Simulation summary

HSE03 gives a two-dimensional structure of ZrSSe an electron affinity of 5.01 eV.
DFT (PBEsol) predicts that a two-dimensional structure of InScSTe<sub>2</sub> (remark: doubtful) has an electron affinity of 4.68 eV.
DFT (PBE) gives a sheet of Pb2SSe (+2% uniaxial strain in its plane, at right angles to a shortest lattice vector) (remark: doubtful) an electron affinity of 3.04 eV.
HSE06@PBE predicts that a two-dimensional structure of HfSSe (isotropic in-plane strain of +2.4%) has an electron affinity of 4.64 eV.
HSE06@PBE predicts that a two-dimensional structure of ordered ZrS<sub>1.5</sub>Se<sub>0.5</sub> (with the lattice vectors of Sn<sub>2</sub>S<sub>3</sub>Se) has an electron affinity of 4.82 eV.
DFT (r2SCAN) gives a sheet of VOBr (+1.5% biaxial strain in its plane) an electron affinity of 5.35 eV.
DFT (r2SCAN) predicts that a two-dimensional structure of MoTe<sub>2</sub> (molybdenum ditelluride) has an electron affinity of 3.93 eV.
DFT (r2SCAN) predicts that a two-dimensional structure of ordered WSe<sub>1.5</sub>Te<sub>0.5</sub> (uniaxially strained in-plane by +2.25%, normal to a shortest lattice vector, remaining dimensions unchanged) (remark: doubtful) has an electron affinity of 4.04 eV.